Simulation summary

1. the aqueous cleavage of the Si-Si bond of Si(OH)3-SiH2SiH3 (a cluster model of silicon) by OH⁻, 3 further explicit waters, etchant at 1 mol/L, associative path: r2SCAN-D4/SMD//B3LYP-D4 (remark: this method missed its lab check) complexation free energy at 25 °C (reactant complex minus separated reactants) -23.8 kJ/mol, Gibbs energy of activation Δ‡G for TS1 measured from the isolated reactants (formation of the Si-O bond, 25 °C) 26.8 kJ/mol, free energy of intermediate 1 (adduct) at 25 °C with respect to the separated reactants 6.9 kJ/mol, Gibbs free energy ΔG at 25 °C of the second transition state, in which the Si–Si bond breaks, referenced to infinitely separated reactants 13.8 kJ/mol, ΔG of the second intermediate vs. separated reactants (bond broken, new group bound to the center, 25 °C) -34.2 kJ/mol, ΔG(TS3, H transfer) vs. separated reactants at 25 °C -33.5 kJ/mol
2. gas-phase dissociative ionization e⁻ + Zr(vinyl)4 → Zr(vinyl)3⁺ (rearranged) + C2H3 + 2 e⁻: CCSD(T)//ωB97X-D3(BJ) (remark: not checked against measurements) reaction threshold energy from thermochemistry at 0 K 9.14 eV